DFT results

TiGeO₄ (Cmmm), Sb-on-Ge substitution (SbGe) | DD-RSH-CAM (remark: further charges may be stable) | donor ionization energy (+1/0): 0.19 eV